With r2SCAN+U, we obtain for the (0 1 1) surface plane of Co₂(SeO₃)F₂ [Pnma] (O-terminated, with Se beneath) an outer atoms move out from slab middle (O) of -0.06 Å.
Calculations on the (11-20) surface of Sr4SnO6 [R-3c] (ending in 2 Sr over 2 O) with DFT (r2SCAN) yield an outer atoms move out from slab middle (Sr) of -0.24 Å.
Calculations on the (1 0 0) surface plane of BaPdSi [P2₁3] (Si-terminated, with Ba beneath) with DFT (r2SCAN) yield an outer atoms move out from slab middle (Si) of -0.12 Å.
With DFT (r2SCAN), we obtain for the (0 0 1) surface plane of UAs₂ [P4/nmm] (As-terminated, with U beneath) an outer atoms move out from slab middle (As) of 0.08 Å.
Calculations on the (1 1 0) surface plane of purple plague (AuAl₂) (AuAl₂-terminated, with AuAl₂ beneath) with DFT (r2SCAN) yield an outer atoms move out from slab middle (Au) of -0.07 Å and an outer atoms move out from slab middle (Al) of -0.05 Å.
With DFT (r2SCAN), we obtain for the (10-1) surface of Sr2LuIrO6 [P21/c] (ending in O over O and O) an outer atoms move out from slab middle (O) of -0.36 Å.
With r2SCAN+rVV10, we obtain for the (0 1 0) surface plane of AgSn₂Sb₃ [Cc] (terminated by a half layer of Sn₂Sb₂, with AgSnSb₂ beneath) an outer atoms move out from slab middle (Sn) of -1.57 Å and an outer atoms move out from slab middle (Sb) of -0.71 Å.
With r2SCAN+rVV10, we obtain for the (1 -1 0) surface plane of C₂₀H₂₆O₁₆Zn₂ [P-1] (terminated by O (out of ZnC₃HO₂), with H, C, O, ZnC₃HO (out of ZnC₃HO₂) and CO beneath) an outer atoms move out from slab middle (O) of -0.96 Å.
Calculations on the (1 3 0) surface plane of LaCuZr₂N₄ [Cmcm] (terminated by a half layer of Cu, with LaN beneath) with DFT (r2SCAN) yield an outer atoms move out from slab middle (Cu) of -0.17 Å.
Calculations on the (010) surface of fergusonite LuNbO4 [C2/c] (ending in 2 O over Lu) with DFT (r2SCAN) yield an outer atoms move out from slab middle (O) of -0.03 Å.
Calculations on the (10-11) surface plane of 4H-Ge [P6₃/mmc] (Ge-terminated, with Ge and Ge beneath) with DFT (r2SCAN) yield an outer atoms move out from slab middle (Ge) of -0.28 Å.
With r2SCAN+rVV10, we obtain for the (10-11) surface plane of BiInS₂ [R-3m] (terminated by a half layer of Bi, with S beneath) an outer atoms move out from slab middle (Bi) of -0.92 Å.
Calculations on the (110) surface of YAg3P2S8 [C2/c] (ending in AgS over Ag and S) with DFT (r2SCAN) yield an outer atoms move out from slab middle (S) of 0.04 Å and an outer atoms move out from slab middle (Ag) of -0.78 Å.
Calculations on the (10-14) surface plane of Ba₄Ir₃TaO₁₂ [R-3m] (terminated by a half layer of Ba₂O₂, with Ir beneath) with DFT (r2SCAN) yield an outer atoms move out from slab middle (O) of 0.07 Å and an outer atoms move out from slab middle (Ba) of -0.28 Å.
With DFT (r2SCAN), we obtain for the (1 3 -1) surface plane of Ag₂Cr₂GeS₆ [C2/m] (terminated by 3 S, with Ag₂Cr₂Ge beneath) an outer atoms move out from slab middle (S) of -0.22 Å.
With DFT (r2SCAN), we obtain for the (1 1 1) surface plane of LaIn₃ [Pm-3m] (LaIn₃-terminated, with LaIn₃ beneath) an outer atoms move out from slab middle (In) of 0.03 Å and an outer atoms move out from slab middle (La) of -0.05 Å.
Calculations on the (101) surface of Sc2MoO6 [P42/mnm] (ending in ScO over O) with DFT (r2SCAN) yield an outer atoms move out from slab middle (Sc) of -0.79 Å and an outer atoms move out from slab middle (O) of -0.10 Å.
Calculations on the (1 0 0) surface plane of MnNi₂Al₃ [P4/mmm] (terminated by a half layer of MnNi₂, with 3 Al beneath) with DFT (r2SCAN) yield an outer atoms move out from slab middle (Mn) of -0.04 Å and an outer atoms move out from slab middle (Ni) of -0.19 Å.
With DFT (r2SCAN), we obtain for the (110) surface of RbLiF2 [C2/c] (ending in Li over F) an outer atoms move out from slab middle (Li) of -0.34 Å.
With DFT (r2SCAN), we obtain for the (1 0 0) surface plane of ErCoSi [Pnma] (Er-terminated, with Co beneath) an outer atoms move out from slab middle (Er) of -0.16 Å.
With r2SCAN+rVV10, we obtain for the (1 1 1) surface plane of Pr₃AlN [Pm-3m] (terminated by a half layer of N, with Pr₃Al beneath) an outer atoms move out from slab middle (N) of -0.48 Å.
Calculations on the (010) surface of UO2(IO3)2 [P21/c] (ending in O over I) with DFT (r2SCAN) yield an outer atoms move out from slab middle (O) of 0.08 Å.
Calculations on the (1 1 2) surface plane of LaCo₂AsN [Cmcm] (Co-terminated, with As beneath) with DFT (r2SCAN) yield an outer atoms move out from slab middle (Co) of -0.41 Å.
With r2SCAN+rVV10, we obtain for the (1 0 -1) surface plane of BaIn₂P₂ [P2₁/m] (In-terminated, with 2 P beneath) an outer atoms move out from slab middle (In) of -0.55 Å.
With DFT (r2SCAN), we obtain for the (10-10) surface plane of BaZn₃(BO₃)₂F₂ [P-3] (terminated by ZnF (out of ZnBF), with O, B (out of ZnBF) and O beneath) an outer atoms move out from slab middle (Zn) of -0.29 Å and an outer atoms move out from slab middle (F) of -0.51 Å.
Calculations on the (1 3 1) surface plane of NiPt₅ [Cmmm] (NiPt₅-terminated, with NiPt₅ beneath) with DFT (r2SCAN) yield an outer atoms move out from slab middle (Pt) of -0.01 Å and an outer atoms move out from slab middle (Ni) of -0.03 Å.
With DFT (r2SCAN), we obtain for the (0 0 1) surface plane of Sc₅BSe₄ [I4/m] (Sc₅BSe₄-terminated, with Sc₅BSe₄ beneath) an outer atoms move out from slab middle (B) of -0.23 Å and an outer atoms move out from slab middle (Se) of 0.20 Å.
With DFT (r2SCAN), we obtain for the (1 1 2) surface plane of ThPt₂Ge₂ [P4/nmm] (PtGe-terminated, with Th₂Pt₂Ge₂ beneath) an outer atoms move out from slab middle (Ge) of -0.01 Å and an outer atoms move out from slab middle (Pt) of -0.40 Å.
With r2SCAN+rVV10, we obtain for the (0001) surface plane of Sc₂BiSb [P6₃/mmc] (terminated by a half layer of Bi, with Sc beneath) an outer atoms move out from slab middle (Bi) of 0.07 Å.
Calculations on the (100) surface of B2 IrAl [Pm-3m] (ending in half a plane of Al over Ir) with DFT (r2SCAN) yield an outer atoms move out from slab middle (Al) of -0.22 Å.
Calculations on the (0 0 1) surface plane of ZrMnP [Pnma] (Mn-terminated, with P beneath) with DFT (r2SCAN) yield an outer atoms move out from slab middle (Mn) of 0.14 Å.
Calculations on the (1 0 -1) surface plane of BiAl(BO₃)₂ [C2] (O-terminated, with O beneath) with DFT (r2SCAN) yield an outer atoms move out from slab middle (O) of -0.56 Å.